## Al3 Ga5 S1 Se7 (space group No. 156)
rVV10 results
incompressibility: 32 GPa